{"compound": "rhombohedral BaSrZr₂O₆", "space_group": "R3m, no. 160", "method": "r2SCAN", "cell volume per atom [Å^3/atom]": 14.6}